DFT results

Q: What does r2SCAN+rVV10 give for a 1T-PdTe2(0001)/rhombohedral ZrCl2(0001) junction, fit 2 (remark: this method failed a lab check: work of separation)?
A: The separation work is 0.256 J/m2.